1. glassy Ge$_{31}$Si$_{35}$Se$_{34}$: r²SCAN+rVV10 (remark: a learned potential made the glass) density 3.995 g/cm³, Young's modulus 55.273 GPa, mean coordination 3.303, mean bond length 2.394 Å, formation energy -0.064 eV/atom
2. glassy 51.5Al$_2$O$_3$·48.5HfO$_2$: r²SCAN+rVV10 (remark: a learned potential made the glass) density 5.66 g/cm³
3. glassy 46.2Al$_2$O$_3$·48.5ZrO$_2$·5.3Nb$_2$O$_5$: r²SCAN+rVV10 (remark: a learned potential made the glass) density 4.220 g/cm³, Young's modulus 139.059 GPa, mean coordination of the cations 5.348, mean bond length 1.954 Å, formation energy -3.331 eV/atom
4. glassy (In$_2$O$_3$)$_{0.418}$(SnO$_2$)$_{0.582}$: r²SCAN+rVV10 (remark: a learned potential made the glass) density 6.75 g/cm³
5. glassy As$_{30}$Te$_{25}$Se$_{45}$: r²SCAN+rVV10 (remark: a learned potential made the glass) density 4.80 g/cm³
6. glassy 72.2HfO$_2$·18.3La$_2$O$_3$·9.5ZrO$_2$: r²SCAN+rVV10 (remark: a learned potential made the glass) density 8.02 g/cm³
7. glassy Ge$_{27}$Si$_{24}$Te$_{23}$Se$_{26}$: r²SCAN+rVV10 (remark: a learned potential made the glass) density 4.37 g/cm³
8. amorphous Sn15Ge12Se73: r²SCAN+rVV10 (remark: a learned potential made the glass) density 4.57 g/cm³